Calculated properties

rhodium thermal ALD on Rh(111), metal precursor [RhCl(CO)₂]2, co-reactant O₃, doses: 10 Pa for 2 s then 100 Pa for 10 s, with 5 s purges by a mean-field microkinetic model on rev-vdW-DF2 (worse than guessing on published processes) (remark: this model missed its lab check; the model has no sink for the precursor's carbon, so any that stays limits growth; no sign that the precursor is stable; the film may be impure; by-products leave only because the model's crowding weakens their binding; near this end, a gap in growth may be false, as a full layer can jam in the model) -> highest temperature of the ALD window, scanned from 50 to 400 °C 275 °C
thermal ALD of Ru films on a Ru(0001) substrate by alternating pulses of Ru(η4-C4H6)(η6-C6H5Et) and H₂, doses: 10 Pa for 2 s then 100 Pa for 10 s, with 5 s purges, PhEt: ethylbenzene by a mean-field microkinetic model on r²SCAN+rVV10//rev-vdW-DF2 (worse than guessing on published processes) (remark: this model missed its lab check; the precursor already loosens a ligand as it lands; the model has no sink for the precursor's carbon, so any that stays limits growth; no sign that the precursor is stable) -> highest temperature of the ALD window, scanned from 50 to 400 °C 400 °C